| compound | symmetry | functional | result |
|---|---|---|---|
| orthorhombic TiPt₅ | Cmmm | r2SCAN meta-GGA | single-crystal elastic constant C11 350 GPa; single-crystal elastic constant C12 215 GPa; single-crystal elastic constant C13 213 GPa; single-crystal elastic constant C22 353 GPa; single-crystal elastic constant C23 200 GPa; single-crystal elastic constant C33 352 GPa |
| monoclinic MoO₃ | Pc | r2SCAN meta-GGA | bulk modulus B 34 GPa |
| monoclinic Pb₂In(PO₄)(P₂O₇) | P2₁/c | r2SCAN meta-GGA | single-crystal elastic constant C44 27.2 GPa; single-crystal elastic constant C55 31.1 GPa; single-crystal elastic constant C66 32.0 GPa; single-crystal elastic constant C15 4.9 GPa; single-crystal elastic constant C25 6.4 GPa; single-crystal elastic constant C35 15.1 GPa |
| Sr2ZnGa4Al3 | P-4m2 | r2SCAN meta-GGA | L* (CIELAB colour) 80; CIELAB a* -1; CIE 1976 b* coordinate -3; chroma C* 3 |
| monoclinic RaCmF₅ | C2/c | r²SCAN shifted to the HSE06 gap | static refractive index n(0) 1.58; electronic contribution to the dielectric constant 2.50; refractive index at 589 nm 1.59; birefringence Δn at long wavelengths 0.013; birefringence at a wavelength of 589 nm 0.013; Abbe number (νd) 95 |
| cubic FeZrTe | F4̄3m | HSE06 hybrid DFT | calculated energy band gap 1.78 eV |
| tetragonal La₅ZnGa₄ | P4/mmm | r2SCAN meta-GGA | L* (CIELAB colour) 83; CIELAB a* -4; CIE 1976 b* coordinate 0.00; chroma C* 4 |
| Hf4ZrN6 | Cmcm | r2SCAN meta-GGA | hafnium 5d occupation number per atom 2.2; centroid of the occupied Hf 5d PDOS (EF = 0) -5.08 eV; zirconium 4d occupation number per atom 2.1; centroid of the occupied Zr 4d PDOS (EF = 0) -4.84 eV; nitrogen 2p occupation number per atom 4.2; centroid of the occupied N 2p PDOS (EF = 0) -4.99 eV |
| Y3Mg2Pt3In | Amm2 | r2SCAN meta-GGA | R at λ = 450 nm 48 %; R at λ = 550 nm 53 %; R at λ = 633 nm 50 %; R at λ = 650 nm 50 % |
| tetragonal Mg₂Rh₄Pt₂B | I4/mmm | r2SCAN meta-GGA | principal EFG component Vzz at the Mg site -0.10 ×10²¹ V/m²; quadrupole asymmetry parameter for magnesium 0.00; absolute value of eQV_zz/h at the magnesium nucleus 0.497 MHz; frequency of the uppermost Mg NQR line 0.149 MHz; principal EFG component Vzz at the Rh site -3.58 ×10²¹ V/m²; quadrupole asymmetry parameter for rhodium 0.57 |
| orthorhombic ordered YIn₂.₅Ga₀.₅ | Pbam | r2SCAN meta-GGA | principal EFG component Vzz at the Y site 0.79 ×10²¹ V/m²; quadrupole asymmetry parameter for yttrium 0.14; principal EFG component Vzz at the Ga site 8.24 ×10²¹ V/m²; quadrupole asymmetry parameter for gallium 0.07; absolute value of eQV_zz/h at the gallium nucleus 34.1 MHz; frequency of the uppermost Ga NQR line 17.0 MHz |
| hexagonal Ag₂NbVS₄ | P6̄m2 | r2SCAN meta-GGA | product of resistivity and electron mean free path along the least favourable axis 297 ×10⁻¹⁶ Ω m² |
| orthorhombic K₂BaCdP₂ | Pmc2₁ | r²SCAN+rVV10 | minimum cadmium–phosphorus bond distance d_min 2.73 angstrom; minimum potassium–phosphorus bond distance d_min 3.11 angstrom; minimum barium–phosphorus bond distance d_min 3.17 angstrom |
| monoclinic BiGaTe | Pm | r²SCAN+rVV10 | minimum gallium–tellurium bond distance d_min 2.66 angstrom; minimum bismuth–gallium bond distance d_min 2.71 angstrom |
| Ba5Pu3O12 | P-62m | r2SCAN meta-GGA | net spin magnetisation including spin-orbit coupling 9.53 μB per formula unit |
| trigonal La₃PSe₂ | P3̄m1 | r²SCAN+rVV10 | L* (CIELAB colour) 46; CIELAB a* -7; CIE 1976 b* coordinate -15; chroma C* 16 |
| monoclinic KCmGeS₄ | P2₁ | r²SCAN+rVV10 | CBM effective mass 1.50 m_e |
| cubic Sc₆Ni₇Zn₁₆ | Fm3̄m | r2SCAN meta-GGA | G 49.6 GPa; modulus of elasticity 131 GPa; Poisson's ratio σ 0.32; density 6.80 g/cc; hydrostatic bulk modulus 118 GPa; universal anisotropic index 1.8 |
| ScCo2Ni4 | I4/mmm | r2SCAN meta-GGA | Co–Co nearest-neighbor distance 2.31 angstrom; Ni–Ni nearest-neighbor distance 2.38 angstrom; minimum scandium–nickel bond distance d_min 2.59 angstrom |
| AgSc5Te8 | F-43m | r²SCAN+rVV10 | energy above hull (E_hull) 65 meV atom⁻¹; cohesive energy 4.39 eV per atom; density 5.12 g/cc; formation energy with SOC -1.222 eV per atom |
| trigonal Rb₃MgGe₂Br₉ | P3̄m1 | r²SCAN+rVV10 | conduction-band effective mass parallel to the ab plane 0.28 m_e; electron mass parallel to the c-axis 0.35 m_e |
| tetragonal La₃Ru₂Au | P4/mmm | r2SCAN meta-GGA | unscreened free-electron (Drude) plasma energy 3.68 eV; lowest bulk plasmon energy 11.26 eV; solar absorptance of an opaque sample 41 %; luminous transmittance T_lum for a 10 nm thin film 19 %; width of the hyperbolic region 0.00 eV; average interband ε₂ between 800 and 2500 nm 39 |
| monoclinic Sr₂CaRhO₆ | P2₁/c | r2SCAN meta-GGA | CBM effective mass 1.10 m_e |
| monoclinic Sc₄SbAsSe₂ | P2/m | r2SCAN meta-GGA | single-crystal elastic constant C46 18.1 GPa |
| monoclinic Ca₂TaMoO₆ | P2₁/m | r²SCAN+U | electron DOS mass mde 4.7 m_e; Nc at 300 K 2.6e+20 cm^-3; energy separation to the next conduction band of the same spin 0.00 eV; hole effective mass mp* 3.8 m_e; mdh* 7.6 m_e; valence band effective density of states Nv at 300 K 5.3e+20 cm^-3 |
| tetragonal LiCaPaF₈ | I4̄ | r2SCAN meta-GGA | in-plane (ab) hole effective mass 18 m_e; hole effective mass along [001] 7.3 m_e |
| cubic Sr₂Pt₃O₉ | I23 | r2SCAN meta-GGA | single-crystal elastic constant C11 163 GPa; single-crystal elastic constant C12 26.0 GPa; single-crystal elastic constant C44 31.3 GPa |
| C14H12O6S3 | C2/c | HSE06 hybrid DFT | calculated energy band gap 2.47 eV |
| trigonal ordered W₀.₅Mo₀.₅Se₁.₅S₀.₅ | P3m1 | r²SCAN+rVV10 | bandgap pressure coefficient αP -15.6 meV/GPa; calculated dE_g/d ln V 0.62 eV; calculated logarithmic volume derivative of the minimum direct bandgap -1.47 eV; hydrostatic bulk modulus 39.5 GPa |
| RaIn2I8 | C2/m | r²SCAN+rVV10 | average volume per atom 47.2 A^3/atom |
| tetragonal MgRhSi | P4/nmm | r2SCAN meta-GGA | σ_abs/V for a small spherical nanoparticle in water at λ = 400–700 nm 21 μm²/μm³; σ_abs/V for a small spherical nanoparticle in water at λ = 700–1350 nm 7.3 μm²/μm³ |
| monoclinic Na₄MgTeO₆ | C2 | r²SCAN+SOC | r2SCAN Eg w/ SOC 3.50 eV |